Simulation summary

r²SCAN run on SrPdAgIn (space group R3m) finished: electronic DOS at the Fermi energy = 0.46 per eV per atom
r²SCAN run on Ag2CuInSe4 (space group I-42m) finished: electronic DOS at the Fermi energy = 0.50 per eV per atom
r2SCAN+rVV10 run on KCuAm2Se4 (space group Cmcm) finished: electronic DOS at the Fermi energy = 0.64 per eV per atom
r²SCAN run on Cu3Si (space group Pmmm) finished: electronic DOS at the Fermi energy = 0.31 per eV per atom
r²SCAN run on RhCu3Zn6 (space group P21/m) finished: electronic DOS at the Fermi energy = 0.26 per eV per atom
r²SCAN run on Ba4Au2N (space group P21/m) finished: electronic DOS at the Fermi energy = 0.60 per eV per atom
r²SCAN run on CaCoPtGe2 (space group I-4m2) finished: electronic DOS at the Fermi energy = 0.34 per eV per atom
r²SCAN run on Nb4GaAlC2 (space group P-6m2) finished: electronic DOS at the Fermi energy = 0.42 per eV per atom
r²SCAN run on MgWIr2 (space group P4/mmm) finished: electronic DOS at the Fermi energy = 0.45 per eV per atom
r²SCAN run on La2Ag3AuSn4 (space group P-4m2) finished: electronic DOS at the Fermi energy = 0.42 per eV per atom
r²SCAN run on Ca2LaPt (space group Cmcm) finished: electronic DOS at the Fermi energy = 0.93 per eV per atom
r²SCAN run on Mg4Au2Ge (space group R-3m) finished: electronic DOS at the Fermi energy = 0.27 per eV per atom
r²SCAN run on CaMg13 (space group Fm-3c) finished: electronic DOS at the Fermi energy = 0.28 per eV per atom
r²SCAN run on Ti12In3Sn (space group Pmmm) finished: electronic DOS at the Fermi energy = 0.92 per eV per atom
r2SCAN+rVV10 run on CaY5Te6 (space group C2/m) finished: electronic DOS at the Fermi energy = 0.47 per eV per atom
r²SCAN run on La2Rh4AuAs3 (space group P-4m2) finished: electronic DOS at the Fermi energy = 0.38 per eV per atom